DFT results

r2SCAN+rVV10 gives a single Ni adatom on Si(100)-(2×1), with one OH and one H on each dimer, and every OH on the same side of the row (remark: this method missed its lab check on metal adatoms) an adsorption energy from the free atom, in one structure with a surface group's bond to H opened of -2.308 eV.